Simulation summary

## CsNa2Au3Sb2 (R-3m)
r2SCAN+rVV10 shifted to the HSE06 gap results
refractive index at long wavelengths: 3.94
electronic permittivity: 15.5
refractive index at 589 nm: 4.14
birefringence at long wavelengths: 0.339
birefringence at 589 nm: 0.046
onset of direct absorption at 1 per μm: 0.61 eV

## Zr2P3S (P4mm)
DFT (r2SCAN) results
absorption of a small sphere in water (400 to 700 nm): 11 μm²/μm³
absorption of a small sphere in water (700 to 1350 nm): 4.9 μm²/μm³

## GaZn3Ca3 (C2/m)
DFT (r2SCAN) results
theoretical band gap: 0.00 eV

## Mn2Pd2PtAu2 (C2/m)
DFT (r2SCAN) results
quadrupole coupling size (Pd): 54.0 MHz
highest NQR line (Pd): 16.2 MHz